Computed values

Calculations on BeZn4Se2Te3 in Cm (at 3 GPa) with PBEsol+U yield a volume of 23.0 A^3/atom. Calculations on 2H-YCuO2 in P63/mmc (-0.8% uniaxial strain along [0001]) with r2SCAN+D3(BJ)-ATM yield an E(ε) − E(0) of 0.679 meV per atom and a stress along the uniaxial loading direction (positive for tension) of -1.780 GPa. With r²SCAN, we obtain for Ti2RuZn in P4/mmm a volume of 14.8 A^3/atom. With r²SCAN, we obtain for orthorhombic Al5 Ir1 in Pmmm (+0.8% biaxial strain in the (010) plane) a distance from Ir to its farthest first-shell neighbor of 2.884 Å and a strain along the (010) plane normal of -0.720 %. Calculations on tetragonal B1 In1 Pt1 Rh2 in P4/mmm (on the lattice of Rh2NiInB) with DFT-LDA (remark: doubtful: the average over energy may be far from the value at the Fermi level itself, and can even change the other way) yield a DOS within ~0.2 eV of EF of 0.211 states/eV per atom. Calculations on cubic Fe1 Te1 Ti1 in F-43m with r²SCAN yield a cell parameter a of 5.845 Å, a calculated density of 7.693 g/cm³ and a mean NN distance of 2.531 Å. Calculations on BaCuZn2 in R-3m with GGA-PBEsol yield an enthalpy of formation of -0.14 eV per atom. With GGA-PBEsol, we obtain for tetragonal Fe2 Ni1 W1 in P4/mmm (at 7.5 GPa) a volume of 11.1 A^3/atom. With GGA-PBEsol, we obtain for monoclinic As2 Br1 C1 Cl1 Sr2 in Cm a volume of 28.4 A^3/atom. Calculations on monoclinic Si4 Ta1 V1 in Cm with rMS-RPBEl yield a DOS within ~0.2 eV of EF of 0.559 states/eV per atom. Calculations on rhombohedral F6 Ir1 Na1 in R-3 (+3% uniaxial strain along [1-100], other dimensions held) with r²SCAN yield a mean NN distance of 1.935 Å. With HSE, we obtain for SnPbGe2Si8 in P1 a calculated electronic band gap of 0.71 eV.